First-principles data

We ran r²SCAN+rVV10 on a surface Ti atom (bonded to 5 N, and to O of the adsorbate; 0.1 Å below the adsorbate-free surface's top heavy atom) beside intact adsorbed EtOH on bare TiN (100) substrate (adsorbate coverage of 0.86 per nm²) and found that its shortest bond length Ti-N is 2.06 Å, its longest bond length Ti-N is 2.15 Å and its bond length Ti-O (to the adsorbate) is 2.29 Å.